Simulation summary

1. hexagonal LaAu₂ (#191): DFT-PBEsol average volume per atom 23.1 Å3/atom
2. SnSb2Se2Te2 (R3m): SevenNet-l3i5+D3(BJ) (machine-learned potential) average volume per atom 28.7 Å3/atom
3. rhombohedral CaSiGe (#160): PET-OMat-S (machine-learned potential) (remark: without LO-TO splitting) highest optical phonon frequency at Γ 319 cm⁻¹
4. Sr4H3F5 (P-43m): PET-MAD-S 1.6 (machine-learned potential) polycrystalline shear wave velocity 2.958 km s⁻¹, Debye temperature Θ_D from the average sound velocity 387.1 K
5. In3As2Sb (Pm), neutral As vacancy (site 4 of 4), 24-atom cell: PBE+D3(BJ) calculated energy gap between occupied and unoccupied states 0.000 eV
6. AgCrSe2 (R3m), (11-20) surface, 5.6 Å film: DFT-PBEsol E_vac − E_F 5.12 eV
7. In (Im-3m), (110) surface, 10.8 Å film: PBEsol+SOC electronic density of states near the Fermi level (within about 0.2 eV) 0.525 states/eV per atom
8. hexagonal ordered Ge₁.₅Si₁.₅N₄ (#174): DFT-PBEsol a 7.864 Å, c-axis lattice parameter 3.007 Å